We ran r²SCAN on a neutral Sn vacancy defect (Vac(Sn)) in Sn3PtS7Te in R3m, #160 (24-atom cell) and found that its calculated energy gap between occupied and unoccupied states is 0.257 eV. When Hf2Sn in I4/mmm, #139 is calculated with rev-vdW-DF2 (remark: doubtful: it includes the strain energy of another functional's geometry), the formation energy per atom is -0.32 eV/atom.